Simulation summary

## α-alumina [R-3c, #167], vacancy-mediated chlorine diffusion on the oxygen sublattice, path: the lowest for long-range travel within one plane, charge +1
r2SCAN results
remark: a rival form or path lies close; a doubtful electronic state; not checked against measurements
migration volume (positive if pressure raises the barrier): 4.9 Å3
rate of change of the diffusion barrier with equibiaxial tensile strain in the (001) plane: -185 meV/%
smallest signed change in migration barrier per unit tensile strain over all orientations, uniaxial stress along [100]: -116 meV/%
max. dE_m/dε over orientations (uniaxial stress ∥ [100], tensile ε > 0): -37 meV/%

## rhodium [Fm-3m, #225], interstitial hydrogen (Hᵢ) diffusion, path: the lowest for long-range travel
PBEsol results
remark: this method missed its lab check
migration volume (positive if pressure raises the barrier): 1.2 Å3
dE_m/dε for in-plane biaxial strain, (111) plane (ε > 0 in tension, min. over orientations): -83 meV/%
dE_m/dε for in-plane biaxial strain, (111) plane (ε > 0 in tension, max. over orientations): -16 meV/%
slope of the hopping barrier versus tensile strain for uniaxial loading along [100]: -9 meV/%

## m-zirconia, interstitial carbon (Cᵢ) diffusion, path: the lowest for long-range travel along one line, charge +4
PBEsol results
remark: a rival form or path lies close; not checked against measurements
migration volume (positive if pressure raises the barrier): -14.4 Å3
rate of change of the diffusion barrier with equibiaxial tensile strain in the (001) plane: -78 meV/%
slope of the hopping barrier versus tensile strain for uniaxial loading along [100]: 206 meV/%

## diamond cubic silicon [Fd-3m, #227], interstitial oxygen (Oᵢ) diffusion, path: the lowest for long-range travel, charge 0
DD-r2SCAN results
remark: the same calculation in r2SCAN missed its lab check
migration volume (positive if pressure raises the barrier): -7.0 Å3
dE_m/dε for in-plane biaxial strain, (001) plane (ε > 0 in tension, min. over orientations): 29 meV/%
dE_m/dε for in-plane biaxial strain, (001) plane (ε > 0 in tension, max. over orientations): 106 meV/%
smallest signed change in migration barrier per unit tensile strain over all orientations, uniaxial stress along [110]: 13 meV/%
max. dE_m/dε over orientations (uniaxial stress ∥ [110], tensile ε > 0): 69 meV/%

## fcc Ir [Fm-3m], In migration by the vacancy mechanism, path: the lowest for long-range travel, on Ir's site, paired with a vacancy of Ir
r2SCAN results
remark: the same calculation in PBEsol missed its lab check
migration volume (positive if pressure raises the barrier): 3.5 Å3
dE_m/dε for in-plane biaxial strain, (111) plane (ε > 0 in tension, min. over orientations): -169 meV/%
dE_m/dε for in-plane biaxial strain, (111) plane (ε > 0 in tension, max. over orientations): -79 meV/%
smallest signed change in migration barrier per unit tensile strain over all orientations, uniaxial stress along [100]: -196 meV/%
max. dE_m/dε over orientations (uniaxial stress ∥ [100], tensile ε > 0): 61 meV/%

## wurtzite aluminum nitride, vacancy-mediated beryllium diffusion on the aluminum sublattice, path: the lowest for long-range travel within one plane, charge -4
PBEsol results
remark: the pair may not be bound; a rival form or path lies close; not checked against measurements
migration volume (positive if pressure raises the barrier): -0.4 Å3
rate of change of the diffusion barrier with equibiaxial tensile strain in the (001) plane: -5 meV/%
smallest signed change in migration barrier per unit tensile strain over all orientations, uniaxial stress along [100]: -60 meV/%
max. dE_m/dε over orientations (uniaxial stress ∥ [100], tensile ε > 0): 37 meV/%

## boron nitride [F-43m, #216], interstitial cobalt (Coᵢ) diffusion, path: the lowest for long-range travel, charge 0
HSE06 results
remark: a rival form or path lies close; not checked against measurements
migration volume (positive if pressure raises the barrier): -1.1 Å3
dE_m/dε for in-plane biaxial strain, (001) plane (ε > 0 in tension, min. over orientations): 26 meV/%
dE_m/dε for in-plane biaxial strain, (001) plane (ε > 0 in tension, max. over orientations): 81 meV/%
smallest signed change in migration barrier per unit tensile strain over all orientations, uniaxial stress along [110]: -99 meV/%
max. dE_m/dε over orientations (uniaxial stress ∥ [110], tensile ε > 0): 181 meV/%

## 4H-silicon carbide, interstitial oxygen (Oᵢ) diffusion, path: the lowest for long-range travel within one plane, charge 0
PBEsol results
remark: a rival form or path lies close; not checked against measurements
migration volume (positive if pressure raises the barrier): 0.3 Å3
rate of change of the diffusion barrier with equibiaxial tensile strain in the (001) plane: -290 meV/%
smallest signed change in migration barrier per unit tensile strain over all orientations, uniaxial stress along [100]: -132 meV/%
max. dE_m/dε over orientations (uniaxial stress ∥ [100], tensile ε > 0): -104 meV/%

## CuAu-I ordered InGaAs₂ [P-4m2, #115], interstitial hafnium (Hfᵢ) diffusion, an ordered alloy, path: the lowest for long-range travel within one plane, charge +2
r2SCAN results
remark: a rival form or path lies close; not checked against measurements
migration volume (positive if pressure raises the barrier): -7.6 Å3
rate of change of the diffusion barrier with equibiaxial tensile strain in the (001) plane: 52 meV/%
smallest (signed) strain coefficient of the migration barrier over all orientations, uniaxial tension along tetragonal [100]: 13 meV/%
(∂E_m/∂ε)_max over orientations, uniaxial stress along [100] in the tetragonal setting, tension positive: 38 meV/%

## diamond-cubic Ge [Fd-3m], V migration by the interstitial mechanism, path: the lowest for long-range travel, charge +1
HSE06 results
remark: a doubtful electronic state; the same calculation in r2SCAN missed its lab check
migration volume (positive if pressure raises the barrier): 8.1 Å3
dE_m/dε for in-plane biaxial strain, (001) plane (ε > 0 in tension, min. over orientations): -49 meV/%
dE_m/dε for in-plane biaxial strain, (001) plane (ε > 0 in tension, max. over orientations): -47 meV/%
smallest signed change in migration barrier per unit tensile strain over all orientations, uniaxial stress along [110]: -40 meV/%
max. dE_m/dε over orientations (uniaxial stress ∥ [110], tensile ε > 0): -8 meV/%

## cubic yttrium oxide [Ia-3, #206], interstitial chlorine (Clᵢ) diffusion, path: the lowest for long-range travel, charge -1
r2SCAN results
remark: a rival form or path lies close; not checked against measurements
migration volume (positive if pressure raises the barrier): 2.2 Å3
dE_m/dε for in-plane biaxial strain, (001) plane (ε > 0 in tension, min. over orientations): -65 meV/%
dE_m/dε for in-plane biaxial strain, (001) plane (ε > 0 in tension, max. over orientations): 58 meV/%
smallest signed change in migration barrier per unit tensile strain over all orientations, uniaxial stress along [110]: -58 meV/%
max. dE_m/dε over orientations (uniaxial stress ∥ [110], tensile ε > 0): 46 meV/%

## C [Fd-3m], Br migration by the interstitial mechanism, path: the lowest for long-range travel, charge +1
HSE06 results
remark: the same calculation in r2SCAN missed its lab check
migration volume (positive if pressure raises the barrier): 0.2 Å3
dE_m/dε for in-plane biaxial strain, (001) plane (ε > 0 in tension, min. over orientations): -40 meV/%
dE_m/dε for in-plane biaxial strain, (001) plane (ε > 0 in tension, max. over orientations): 2 meV/%
smallest signed change in migration barrier per unit tensile strain over all orientations, uniaxial stress along [110]: -290 meV/%
max. dE_m/dε over orientations (uniaxial stress ∥ [110], tensile ε > 0): 292 meV/%

## rhombohedral LaAlO3 [R-3c], F migration by the interstitial mechanism, path: the lowest for long-range travel, charge -1
r2SCAN results
remark: rough, as the host's stress is far from linear; a rival form or path lies close; depends on the cell's size; not checked against measurements
migration volume (positive if pressure raises the barrier): 5.7 Å3
rate of change of the diffusion barrier with equibiaxial tensile strain in the (001) plane: -398 meV/%
smallest signed change in migration barrier per unit tensile strain over all orientations, uniaxial stress along [100]: -204 meV/%
max. dE_m/dε over orientations (uniaxial stress ∥ [100], tensile ε > 0): 68 meV/%

## HZO [Pc, #7], interstitial zinc (Znᵢ) diffusion, an ordered alloy, path: the lowest for long-range travel along one line, charge +2
HSE06 results
remark: a rival form or path lies close; not checked against measurements
migration volume (positive if pressure raises the barrier): 0.4 Å3
rate of change of the diffusion barrier with equibiaxial tensile strain in the (001) plane: -19 meV/%
slope of the hopping barrier versus tensile strain for uniaxial loading along [100]: -25 meV/%

## gold [Fm-3m, #225], vacancy-mediated palladium diffusion on the gold sublattice, path: the lowest for long-range travel
PBEsol results
remark: a rival form or path lies close; this method missed its lab check
migration volume (positive if pressure raises the barrier): 3.0 Å3
dE_m/dε for in-plane biaxial strain, (111) plane (ε > 0 in tension, min. over orientations): -21 meV/%
dE_m/dε for in-plane biaxial strain, (111) plane (ε > 0 in tension, max. over orientations): -20 meV/%
smallest signed change in migration barrier per unit tensile strain over all orientations, uniaxial stress along [100]: -62 meV/%
max. dE_m/dε over orientations (uniaxial stress ∥ [100], tensile ε > 0): 27 meV/%

## monoclinic HfO2 [P21/c], Na migration by the interstitial mechanism, path: the lowest for long-range travel within one plane, charge +1
HSE06 results
remark: a rival form or path lies close; not checked against measurements
migration volume (positive if pressure raises the barrier): 1.8 Å3
rate of change of the diffusion barrier with equibiaxial tensile strain in the (001) plane: -174 meV/%
slope of the hopping barrier versus tensile strain for uniaxial loading along [100]: 8 meV/%